RPBE predicts that the Ca3InO (100) surface (Pm-3m) has an adsorption energy of H by RPBE of -0.60 eV.

RPBE predicts that the WC-type ZrTe (21-31) surface has an adsorption energy of H by RPBE of -0.78 eV, an adsorption energy of OOH by RPBE of 2.162 eV and an adsorption energy of H less that of OOH by RPBE of -2.94 eV.

RPBE predicts that the ZnMn2Te4 (100) surface (Fd-3m) has an adsorption energy of H by RPBE of 0.38 eV, an adsorption energy of Cl by RPBE of -0.12 eV and an adsorption energy of H less that of Cl by RPBE of 0.51 eV.

RPBE gives the NiGeSb (010) surface (Pbca) an adsorption energy of H by RPBE of 0.30 eV, an adsorption energy of OH by RPBE of 0.08 eV and an adsorption energy of H less that of OH by RPBE of 0.22 eV.

RPBE predicts that the NiCuSnSb (011) surface (Pmma) (slab: large) has an adsorption energy of H by RPBE of -0.253 eV.

RPBE predicts that the Fe2Ge3 (01-12) surface (R-3c) (slab: large) has an adsorption energy of H by RPBE of -0.27 eV, an adsorption energy of N by RPBE of 0.92 eV and an adsorption energy of H less that of N by RPBE of -1.196 eV.

RPBE predicts that the YMg2Ga4 (010) surface (Immm) has an adsorption energy of H by RPBE of 0.23 eV.

RPBE predicts that the PtGaSn (111) surface (F-43m) has an adsorption energy of H by RPBE of -0.05 eV, an adsorption energy of OH by RPBE of 0.07 eV and an adsorption energy of H less that of OH by RPBE of -0.12 eV.

RPBE gives the stannite-type Cu2ZnSnS4 (001) surface (remark: relaxed again to a volume 8% larger than its try's) an adsorption energy of H by RPBE of 0.79 eV, an adsorption energy of OH by RPBE of 1.37 eV and an adsorption energy of H less that of OH by RPBE of -0.58 eV.

RPBE gives the (0001) surface of Mg3In (R-3m) an adsorption energy of H by RPBE of -0.06 eV, an adsorption energy of OH by RPBE of -1.59 eV and an adsorption energy of H less that of OH by RPBE of 1.54 eV.

RPBE gives the Ge2AsTe6 (22-1) surface (C2/c) (remark: relaxed again to a c axis 7% longer than its try's) an adsorption energy of H by RPBE of 0.06 eV.

RPBE gives the Hf5Te4 (110) surface (I4/m) an adsorption energy of H by RPBE of -0.08 eV.

RPBE gives the Hf10In3Sb3 (10-10) surface (P-62m) (slab: large) an adsorption energy of H by RPBE of -0.81 eV.

RPBE gives the LaV3O9 (111) surface (P2_1/m) (remark: relaxed again to a volume 9% larger than its try's) an adsorption energy of H by RPBE of -0.28 eV.

RPBE predicts that the NdRe2Si2B (001) surface (P4/mmm) has an adsorption energy of H by RPBE of -0.28 eV.

RPBE gives the (102) surface of famatinite-type In3GaAs4 (I-42m) (remark: relaxed again to a volume 9% larger than its try's) an adsorption energy of H by RPBE of 0.61 eV.

RPBE gives the SrCu9Sn4 (001) surface (I4/mcm) an adsorption energy of H by RPBE of -0.08 eV.

RPBE predicts that the (11-1) surface of Na2Pt2As (C2/c) (remark: relaxed again to a volume 8% larger than its try's) has an adsorption energy of H by RPBE of -0.27 eV, an adsorption energy of O by RPBE of 0.49 eV and an adsorption energy of H less that of O by RPBE of -0.77 eV.

RPBE predicts that the CoTeO3 (001) surface (Pnma) has an adsorption energy of H by RPBE of 0.54 eV, an adsorption energy of Cl by RPBE of 0.06 eV and an adsorption energy of H less that of Cl by RPBE of 0.48 eV.

RPBE predicts that the FePd4 (121) surface (I4/m) has an adsorption energy of H by RPBE of -0.37 eV, an adsorption energy of OH by RPBE of 0.26 eV and an adsorption energy of H less that of OH by RPBE of -0.63 eV.

RPBE gives the L12 TiCo3 (111) surface (Pm-3m) an adsorption energy of H by RPBE of -0.695 eV, an adsorption energy of CO by RPBE of -1.83 eV and an adsorption energy of H less that of CO by RPBE of 1.13 eV.

RPBE gives the Mg7Pd2Ga2 (001) surface (C2/m) (remark: relaxed again into space group P-3m1) an adsorption energy of H by RPBE of -0.01 eV.

RPBE predicts that the (001) surface of Mn2FeSn3 (Cmmm) has an adsorption energy of H by RPBE of -0.47 eV, an adsorption energy of N by RPBE of -0.62 eV and an adsorption energy of H less that of N by RPBE of 0.15 eV.

RPBE predicts that the Zr2TiN2 (010) surface (C2/m) has an adsorption energy of H by RPBE of -0.82 eV, an adsorption energy of OH by RPBE of -1.779 eV and an adsorption energy of H less that of OH by RPBE of 0.96 eV.

RPBE predicts that the ZrTaSb (100) surface (I4/mmm) (slab: large) has an adsorption energy of H by RPBE of -1.103 eV.

RPBE predicts that the (010) surface of GdHgCd2 (Cmcm) (remark: relaxed again to a volume 9% larger than its try's) has an adsorption energy of H by RPBE of 0.17 eV.

RPBE predicts that the Ru5Ir (0001) surface (P-62m) has an adsorption energy of H by RPBE of -0.52 eV.

RPBE predicts that the 1T-RhTe2 (0001) surface (P-3m1) has an adsorption energy of H by RPBE of 0.54 eV, an adsorption energy of OH by RPBE of 0.89 eV and an adsorption energy of H less that of OH by RPBE of -0.35 eV.

RPBE gives the Fe5Ir7 (201) surface (Cmmm) an adsorption energy of H by RPBE of -0.48 eV, an adsorption energy of O by RPBE of 0.02 eV and an adsorption energy of H less that of O by RPBE of -0.50 eV.

RPBE gives the (001) surface of NbWNi6 (Pmm2) an adsorption energy of H by RPBE of -0.51 eV.

RPBE gives the Ni3PdSi4 (012) surface (P2_1/m) an adsorption energy of H by RPBE of -0.467 eV, an adsorption energy of CO by RPBE of -0.56 eV and an adsorption energy of H less that of CO by RPBE of 0.09 eV.

RPBE predicts that α-Zr (P6_3/mmc) (remark: −0.64 eV and −0.89 eV on other faces) has an adsorption energy of H by RPBE of -0.93 eV.